Calculated properties

We ran HSE06 on a Sc2IrAl(1 1 0) slab [P4/mmm] (slab thickness = 11.6 Å) (remark: doubtful: it includes the strain energy of another functional's geometry) and found that its surface energy per unit area is 1.5 J m-2.

We ran r2SCAN on an YbAu3(1 0 0) slab [Pmmn] (slab thickness = 7.4 Å) and found that its surface energy per unit area is 0.9 J m-2.

When a Nb3V(1 1 0) slab [Fm-3m] (slab thickness = 4.5 Å) is calculated with r2SCAN, the surface energy per unit area is 2.2 J m-2.

We ran r2SCAN+D4 on a Sr2Ca(1 1 0) slab [I4/mmm] (slab thickness = 11.6 Å) and found that its surface energy per unit area is 0.4 J m-2.

We ran PBEsol on a ScHfCu(1 1 0) slab [I4mm] (slab thickness = 4.4 Å) and found that its surface energy per unit area is 1.5 J m-2.

We ran HSE12s on a MgCd2S3(0 1 0) slab [Cmc21] (slab thickness = 7.1 Å) (remark: doubtful: it includes the strain energy of another functional's geometry) and found that its surface energy per unit area is 0.4 J m-2.

When a SnHgS2(11-20) slab [P-3m1] (slab thickness = 9.1 Å) is calculated with HSE06, the surface energy per unit area is 0.3 J m-2.

We ran PBEsol on a Ru2CoAl2(0 0 1) slab [I4/mmm] (slab thickness = 14.0 Å) and found that its surface energy per unit area is 1.4 J m-2.

When a ZnInNO(0 1 0) slab [Pmc21] (slab thickness = 17.4 Å) is calculated with r2SCAN+D4, the surface energy per unit area is 1.9 J m-2.

We ran HISS on a GdPd2In(1 1 0) slab [Fm-3m] (slab thickness = 9.5 Å) (remark: doubtful: it includes the strain energy of another functional's geometry) and found that its surface energy per unit area is 0.9 J m-2.

When a Sr2NiCu3Si2(11-20) slab [P3m1] (slab thickness = 8.1 Å) is calculated with WC (remark: doubtful: it includes the strain energy of another functional's geometry), the surface energy per unit area is 1.4 J m-2.

We ran PET-OMAD-S (machine-learned potential) on a Ca3AuSn3Ge2(10-10) slab [P-62m] (slab thickness = 13.0 Å) and found that its surface energy per unit area is 0.6 J m-2.